rev-vdW-DF2 gives CH3CH(CH3)O_ads on rhodium (111) a shortest O–Rh bond length between adsorbate and surface of 2.12 Å, a d_C–C of the adsorbed species of 1.52 Å and a length of the C–O bond in the adsorbed state of 1.46 Å.
DD-RSH-CAM gives Pd on the In site in c-diindium trioxide (on the 8a site with 6 O neighbours at a mean 2.18 Å) a nearest-neighbor Pd-O distance (charge state +1) of 2.01 Å, an off-center distance of the Pd dopant, charge state +1 of 0.00 Å, a nearest-neighbor Pd-O distance (charge state 0) of 2.06 Å and an off-center distance of the Pd dopant, charge state 0 of 0.00 Å.
hybrid DFT (HSE06) gives an O vacancy in a stack of monoclinic HfO2(010) between W(110) electrodes (8.8 Å from the electrode's outer plane at interface 2, in the monoclinic HfO2, at a site bonded to 3 Hf, 9.4×10¹³ per cm²) (remark: one site in one model; not checked against measurements) an E_f at the electrode's EF (O2 molecule reference) of 6.46 eV, a ΔE_scav for O from this site to an interstitial position in the bulk-like part of the electrode (< 0 favourable) of 7.11 eV and an energy cost of taking O from this site to the nearer interface (negative = energy gain) of 2.37 eV.
r²SCAN ΔSCF on r²SCAN+rVV10 geometries gives an O atom (bonded to Ru, and to Hf of the surface; one of 2 alike) of intact adsorbed RuO4 on hydroxylated monoclinic HfO2(-111), with 2.3 terminal OH and 2.3 bridging OH per nm² (coverage 0.76 per nm²) (remark: not checked against measurements) an initial-state term of ΔEB(O 1s) relative to O attached to Ru in RuO4 gas of -1.65 eV.
RPBE//r²SCAN+rVV10 predicts that the etch step (*Si)SiHF2 + HF(g) → *SiH + SiHF3(g) (HF breaking the last Si-Si back bond) on mono-H-terminated Si(111), one H per top-layer Si (1.15 nm² cell) (remark: not checked against measurements) has an initial-state adsorption energy E_ads (negative values indicate binding) of -0.05 eV, an overall reaction energy, separated reactants to separated products of -1.46 eV, an energy change from the separated reactants to the products as adsorbed, desorption not included of -1.34 eV and an energy to desorb the gaseous product of -0.11 eV.
optB88-vdW//rev-vdW-DF2 predicts that Nb2P (space group Pmma) (remark: not checked against measurements) has a formation enthalpy at 298 K including harmonic vibrational contributions, with solid Nb and black phosphorus as reference states of -0.806 eV atom⁻¹.
r²SCAN ΔSCF on HSE06 geometries gives a Zr atom (bonded to 6 O at 2.00 to 2.73 Å; 2.0 Å from the defect's centre; 0.5 Å into the amorphous ZrO2 from the interface) at an O vacancy (charge 0; 0.6 Å into the amorphous ZrO2 from the interface) in a stack of a-ZrO2/a-Al2O3 stack (remark: atoms' shifts narrowly missed their lab check; one small model of the interface) a defect-induced shift in the Zr 3d binding energy of the same atom of -0.93 eV.
r²SCAN+rVV10 predicts that anatase-phase TiO2 with 1 Ti replaced by Ga and 1 O replaced by Cl in a cell of 16 formula units (lowest arrangement found, stress-free, space group P1) (remark: not checked against measurements) has an average Ti bond length of 1.944 Å, a minimum first-shell bond length R_min of Ti of 1.789 Å, an ECoN(Ti) of 5.8, a largest deviation of Ti from its ideal lattice site of 0.27 Å, an average Ga bond length of 1.896 Å and a minimum first-shell bond length R_min of Ga of 1.799 Å.